Simulation summary

GGA-PBEsol predicts that interstitial O at the coincidence interface of Al3Sc(111) with O-terminated α-quartz SiO2(0001) (one solute atom per 0.87 nm², matched at 3:4 surface cells, rotated by 30°, SiO2 strained by 1.7% and 1.7%) (remark: not checked against measurements; an idealized interface, with no sites tried inside the SiO2; the partner has distorted; a lower structure may exist) has a segregation energy from an interstitial site in bulk Al3Sc (negative if bound) (most stable site) of -1.99 eV. GGA-PBEsol gives Cu [Fm-3m] (under [210] uniaxial tensile stress) a true tensile stress (at 10% tensile strain) of 5.45 GPa. r2SCAN+rVV10 gives the etch step (*Ge)2(*SiH)GeH + H2O2(g) → (*Ge)(*SiH)GeH(OH) + *Ge(OH) (H2O2 breaking the Ge-Ge back bond) on 2×1-reconstructed Si₀.₅Ge₀.₅(100) surface, one H per dimer atom (1.22 nm^2 surface supercell) (remark: not checked against measurements; one random arrangement of the alloy; other bonds change too) a reaction energy (from the separated reactants to the product) of -2.81 eV. rev-vdW-DF2 predicts that AlCl₃(ads) → AlCl₂(ads) + Cl(ads) on RhAl(110) with mixed Al/Rh termination (remark: this method puts whole depositions too far uphill) has a reaction energy (each species adsorbed separately) of -0.16 eV. HSE06 on r2SCAN+rVV10 geometries predicts that ML α-In₂Se₃ (at -1% biaxial strain, in a form with sixfold metals and the middle anion centred (AbCaB), on the polar form's lattice) (remark: not checked against measurements) has an energy relative to the polar form of 156.62 meV per 5-atom cell. r2SCAN+rVV10 gives the band of the antisymmetric N-H stretch of NH2 bonded to Hf and Si (mixed with the N-H stretch of weakly hydrogen-bonded NH bonded to two Si; one mode per cell) at the reacting site after the step N-H* + Hf(NMe2)4 → N-Hf(NMe2)3* + HNMe2 on β-Si₃N₄(0001) functionalized with NH₂ at 6.0/nm² and NH at 6.0/nm² (supercell cross-section 1.5 nm²) (remark: not checked against measurements; the product may have lower forms) an infrared intensity (per cell, field normal to the surface) of 4.8 km/mol. r2SCAN-D4/SMD//B3LYP-D4 with no outer waters gives the aqueous conversion of [Zn(C2H6O7P2)(H2O)4] (octahedral, singlet, ligand bound by 2 phosphoryl O, protonated at alcohol O and phosphoryl O ×2) to [Zn(C2H6O7P2)(H2O)3] (trigonal bipyramidal, singlet, ligand bound by 2 phosphoryl O, protonated at alcohol O and phosphoryl O ×2) (balanced by liquid water; ligand, in any protonation state: 1-hydroxyethane-1,1-diphosphonate) (remark: not checked against measurements) a standard Gibbs energy change at 25 °C of 1.1 kJ/mol. HSE06 gives interstitial H near the interface of amorphous Al2O3 on amorphous InGaZn4O7 (4.0 Å into the amorphous Al2O3 from interface 1, bonded to 1 O at charge +1, bonded to 2 Al at charge -1) (remark: one site in one model; one charge is only metastable; this method missed its lab check) a transition level above valence band of amorphous InGaZn4O7 (+1/-1) of 3.75 eV, a transition level below conduction band of amorphous InGaZn4O7 (+1/-1) of -1.28 eV, a transition level above valence band of amorphous Al2O3 (+1/-1) of 3.83 eV and a transition level below conduction band of amorphous Al2O3 (+1/-1) of 1.61 eV.